compound	space group	theory	result
Sc4Ir2In5	P2/m	r²SCAN	Re ε_r at 633 nm wavelength -3.8; imaginary part of the dielectric function at 633 nm 17
Fr2ReI6	Fm-3m	r2SCAN+rVV10	splitting between the top valence band and the next same-spin band 0.00 eV
NiPt2O2(AsO4)	C2/c	r2SCAN+U	Ni 3d partial density of states at the Fermi level per eV per Ni atom 0.023; Pt 5d partial density of states at the Fermi level per eV per Pt atom 0.18; As 4s partial density of states at the Fermi level per eV per As atom 0.065; As 4p partial density of states at the Fermi level per eV per As atom 0.044; O 2p partial density of states at the Fermi level per eV per O atom 0.099
BiCuNpO6	P-31c	r2SCAN shifted to the HSE06 gap	calculated optical absorption onset relative to E_g 0.02 eV; direct absorption onset at α = 10 μm⁻¹ 1.70 eV; α at 589 nm (direct transitions only) 26 per μm; ideal solar cell efficiency for a 0.5 μm thick absorber with direct absorption only 30.3 %
Sc2ZrIn3	P4/mmm	r²SCAN	Sc 3d partial density of states at the Fermi level per eV per Sc atom 0.81; Zr 4d partial density of states at the Fermi level per eV per Zr atom 1.05; In 5s partial density of states at the Fermi level per eV per In atom 0.020; In 5p partial density of states at the Fermi level per eV per In atom 0.19
CaCoP	P4/nmm	r2SCAN+rVV10	occupation n_3d per Co atom 8.0; occupied Co 3d band centre relative to E_F -2.23 eV; occupation n_3p per P atom 4.1; occupied P 3p band centre relative to E_F -4.43 eV
TlAg(CO3)2	R-3	r²SCAN	formation enthalpy -1.1 eV/atom
YRh5As2	Immm	r²SCAN	ε″ (interband, 0.5 eV) 45; ε″ (interband, 0.75 eV) 38; ε″ (interband, 1 eV) 39; ε″ (interband, 1.25 eV) 39; ε″ (interband, 1.5 eV) 33; ε″ (interband, 2 eV) 23
MgPd6Ag3	P21/m	r²SCAN	Pd 4d partial density of states at the Fermi level per eV per Pd atom 0.58; Ag 4d partial density of states at the Fermi level per eV per Ag atom 0.066
URu4B4	I41/acd	r²SCAN	ħω_p 0.37 eV; root-mean-square Fermi velocity 1.44 ×10⁵ m/s; electrical resistivity times electron MFP 637 ×10⁻¹⁶ Ω m²; lowest plasma frequency ω_p 0.35 eV; largest principal value of ω_p 0.37 eV; figure of merit ρλ along the optimal transport axis 547 ×10⁻¹⁶ Ω m²
Lu2BiGaS6	P21/m	r2SCAN+rVV10	Bi-site V_zz 17.7 ×10²¹ V/m²; η_Q(Bi) 0.99; unsigned quadrupole coupling constant (QCC) of Bi 180 MHz; highest Bi NQR frequency 27.5 MHz; Ga-site V_zz 3.93 ×10²¹ V/m²; η_Q(Ga) 0.78
AgSnSb2Te4	P2/m	r2SCAN+rVV10	ε″ (interband, 0.5 eV) 28; ε″ (interband, 0.75 eV) 29; ε″ (interband, 1 eV) 49; ε″ (interband, 1.25 eV) 65; ε″ (interband, 1.5 eV) 52; ε″ (interband, 2 eV) 38
WAl3	C2/m	r²SCAN	occupation n_5d per W atom 5.5; occupied W 5d band centre relative to E_F -2.29 eV; occupation n_3p per Al atom 2.1; occupied Al 3p band centre relative to E_F -4.20 eV
Cs2B4O5(OH)4·H2O	P-1	r²SCAN	electron effective mass at 19° from [011] 0.54 m₀; m_e* (8° from [100]) 0.56 m₀; electron effective mass at 18° from [01−1] 0.61 m₀
α-manganese molybdate	-	r2SCAN + spin-orbit coupling	magnetocrystalline anisotropy coefficient 0.059 MJ/m³; E_MAE 0.032 meV per magnetic atom
CaRuO4	P-1	r²SCAN	G-modulus 40.4 GPa; modulus of elasticity in tension 104 GPa; Poisson's ratio (μ) 0.29; ρ_calc 4.45 g/cm³; modulus of hydrostatic compression 80.2 GPa; A^U 0.60